Simulation summary

tetragonal Mg₂HgZnTe₄ (space group P-4m2)
functional: BEEF-vdW
hole eff. mass (directional harmonic avg.): 0.244 m_0
G_Hill: 13.90 GPa
modulus of elasticity (Hill average): 36.69 GPa
C11: 56.70 GPa
C12: 17.04 GPa